Computed values

We ran r2SCAN0 on Ba₂Cd(BO₃)₂ [Ccce] and found that its mean atomic volume is 16.3 Å³/atom.

We ran Boltzmann equation in r2SCAN+U on TlCuO [Pnma] and found that its mean phonon Γ/ω at room temperature (r2SCAN+U BTE) is 18.06 %.

We ran a model fitted to full electron-phonon transport (PBEsol, on bands fitted to HSE06's) on Th3P4-type Ti3N4 [I-43d] (carriers: electrons) and found that its highest direction-averaged electron power factor (PF), modelled by a fit to full matrix elements is 29 μW/(cm K²).

We ran Boltzmann equation in PBEsol on Ta₇O₁₆(BO₃) [Pm] (temperature: 300) and found that its average lattice thermal conductivity at room temperature from the Boltzmann transport equation (PBEsol) is 2.96 W/m-K, its PBEsol Boltzmann-transport lattice thermal conductivity κl along the lowest-κ direction at room temperature is 1.35 W/m-K, its lattice thermal conductivity anisotropy κ_max/κ_min at room temperature (PBEsol, BTE) is 4.22, its average phonon linewidth-to-frequency ratio at room temperature from the Boltzmann transport equation with PBEsol is 5.29 % and its κC/(κP + κC) at room temperature (PBEsol phonon BTE) is 27.30 %.

When Ta₄Be₂C₅ [P3̄m1] is calculated with r2SCAN meta-GGA, the smallest principal value of the plasma frequency tensor is 2.28 eV, the intraband plasma frequency maximised over crystal directions is 5.97 eV, the resistivity scaling figure of merit ρ0 × λ is 13.3 10⁻¹⁶ Ω m², the resistivity–mean free path product along the most favorable axis is 9.9 10⁻¹⁶ Ω m², the resistivity × electron MFP, worst axis is 45.5 10⁻¹⁶ Ω m² and the Fermi velocity (RMS average) is 6.40 10⁵ m/s.

When PaTa₂B₃O₁₂ [C2/c] is calculated with HSE06 hybrid DFT, the theoretical lowest direct bandgap is 4.13 eV.

We ran strained cells' stresses (r2SCAN+rVV10) on zinc-blende BeTe (temperature: 900, bands: hse06, carriers: electrons, doping: 19) and found that its longitudinal elastic stiffness given to AMSET is 118 GPa.

When CaYFeO₄ [Cmc2₁] (wavelength: 193) is calculated with HSE06 with independent particles, the α_HSE06(193 nm) is 51.21 per μm, the ε∞ (HSE06-IPA) is 3.99 and the HSE06 Abbe number is 25.9.

We ran r2SCAN+rVV10 on Dy₃NiAl₃Ge₂ [P6̄2m] and found that its formation energy per atom is -0.83 eV/atom.

We ran r2SCAN+U on CuO [Pbcm] and found that its theoretical Kane energy at the minimum direct band gap is 0.03 eV, its theoretical absorption onset offset E_onset − Eg is 0.23 eV, its birefringence at 589 nm is 1.839 and its refractive index n (λ = 589 nm) is 3.75. As measured, CuO (tenorite, C2/c) has a size of the birefringence of 0.54 (single crystal) and a refractive index of 2.63 (at 589 nm, single value given for biaxial crystal).

We ran a photodiode's simulation (drift-diffusion, with HSE06's gap and AMSET on r2SCAN's bands) on CuBS₂ [Pna2₁] (wavelength: 355, thickness: 2000, diameter: 80, bias: 5, gap: HSE06, bands: semilocal) and found that its photodiode quantum efficiency (QE) at 355 nm is 0.00 % and its bandwidth-efficiency product (BEP) is 0.00 GHz.

When CdZnS2 [R3m] is calculated with HSE06+D3, the net spin moment is 0.00 μB per atom.